ScVO$_{4}$(101)/AlInAs$_{2}$(112) [zincblende (110)] heterointerface by r2SCAN+rVV10 with HSE06 band edges → valence offset (film less substrate) -3.44 eV, conduction offset (film less substrate) -0.700 eV